Computed values

AbbA AcB structure of the antiparallel (AP) bilayer with SnS₂ above GaSe, stacking sequence read from the bottom up, capital letters denote anions, lattice-matched by strain by HSE06-D3(BJ) on r2SCAN+rVV10 geometries (remark: not checked against measurements) -> electrostatic potential step Δφ across the slab (vacuum above minus below) 4.4 mV
Σ9 (111)/(-1-15)[1-10] asymmetric tilt grain boundary in CsCl-type RuAl by r2SCAN (remark: not checked against measurements) -> separation energy 3.76 J m⁻²
wurtzite-structure (B4) CoO(0001) with 5.7 bridging OH per nm², standing in for the native oxide of cobalt, MoO2Cl2 adsorbed on a full inhibitor layer of acetic acid (bound by AcOH + OH* → C2H3O2* + H2O; 5.7 per nm²), lateral cell area 1.40 nm², under 10 Pa of gas by transition-state theory on optB88-vdW//r2SCAN+rVV10 (remark: not checked against measurements; its electronic state is in doubt; this method nearly closes the oxide's gap; with estimated vibrations) -> log10(equilibrium coverage) of the molecularly adsorbed species at 400 °C, as a fraction of sites and with reactions neglected -9.8
CO₂ on O-precovered Mo(110) (6.2 O/nm²), simulation cell of 1.12 nm² in the surface plane by rev-vdW-DF2 (remark: this method missed its lab check on clean surfaces) -> chemisorption or physisorption energy (negative if bound) -0.92 eV, ΔE_ads relative to the clean surface (positive = weaker adsorption) 0.63 eV